First-principles data

Co in P63/mmc, Fe_Co at the prismatic ⟨a⟩ edge dislocation, Burgers vector 1/3⟨11-20⟩, line along [0001], glide plane (1-100), one defect per 8.2 Å of line | RPBE | d_NN(Fe) at the dislocation core: 2.46 Å | q_Löwdin(Fe) at the dislocation core: 0.35 e | Hirshfeld-projected atomic moment of iron at the dislocation core: 2.88 Bohr magnetons | distance from the dislocation core center to the most stable site: 1.4 Å | excess Voronoi cell volume at its preferred segregation site in the solute-free core: 18.3 %
additional iron atom in the amorphous SiO2 matrix, charge 0, mean over cells' lowest sites | r²SCAN (remark: this method missed its lab check; a learned potential made the glass) | nearest-neighbor distance of Fe: 1.80 Å
gallium arsenide GaAs in F-43m, iron on the gallium sublattice at the Ga-core 30° Shockley partial dislocation, Burgers vector 1/6⟨112⟩, line along ⟨110⟩, glide plane (111), core structure: glide set, with its core atoms paired along the line, one defect per 16.0 Å of line | r²SCAN | d_NN(Fe), bulk, q = -1: 2.42 Å | Löwdin partial charge of Fe in the bulk for the -1 charge state: 0.96 e | local magnetic moment of Fe in the bulk host, charge state -1 (Hirshfeld partitioning): 3.33 Bohr magnetons
Si in Fd-3m, interstitial Fe at the perfect screw dislocation, Burgers vector 1/2⟨110⟩, line along ⟨110⟩, core structure: glide set, reconstructed with a double period, one defect per 15.4 Å of line | r²SCAN | d_NN(Fe) at the dislocation core, q = 0: 2.25 Å | Löwdin charge on Fe at the dislocation core in charge state 0: 0.53 e | Hirshfeld magnetic moment of Fe at the dislocation core in charge state 0: 1.74 Bohr magnetons | distance r from the core center, most stable site, charge state 0: 1.9 Å | excess Voronoi cell volume in the defect-free core at its preferred segregation site (charge state 0): 3.8 %